Simulation summary

[DFT-PBEsol] Cu (space group Fm-3m, #225), interstitial N at the dislocation whose line lies at 60° to its 1/2⟨110⟩ Burgers vector, slip vector 1/2⟨110⟩ on (111), line sense along ⟨110⟩, one defect per 7.6 Å of dislocation length: nearest-neighbor distance of N in the bulk = 1.9 Å, Löwdin atomic charge on N (bulk) = -1.29 e
[DFT-r2SCAN] SiC (space group F-43m, #216), N dopant on the C sublattice at the Si-core Lomer dislocation (pure edge), Burgers vector 1/2⟨110⟩, line along ⟨110⟩, glide plane (001), core structure: 5/7 ring, one defect per 12.3 Å of line (remark: the crystal between the cell's cores is strongly sheared): nearest-neighbour distance of N in the bulk, charge state +1 = 1.91 Å, Löwdin charge of N in the bulk, charge state +1 = -0.86 e